- MgO, Ga-on-Mg substitution paired with a Ga-on-Mg substitution (Ga_Mg–Ga_Mg), charge -1, spin 1/2, about C2h symmetry, nucleus: Mg with 6 O at 2.07 to 2.12 Å, 4.23 Å from the atom with the most spin, mean of 2 alike: r²SCAN on HSE06 geometries (remark: this charge is never the stable one) ²⁵Mg NQCC -2.15 MHz, ∫(ρ↑ − ρ↓) dV over the atom's Voronoi cell 0.004 electrons
- theta-Al₂O₃, Mg-on-Al substitution paired with a Mg-on-Al substitution (Mg_Al–Mg_Al), charge +1, spin 3/2, on the Al site with 4 O at a mean 1.77 Å and the Al site with 6 O at a mean 1.93 Å, about C1 symmetry, nucleus: Mg with 6 O at 1.96 to 2.12 Å, part of the defect, 2.06 Å from the atom with the most spin: r²SCAN on HSE06 geometries ²⁵Mg NQCC 6.00 MHz, ∫(ρ↑ − ρ↓) dV over the atom's Voronoi cell -0.004 electrons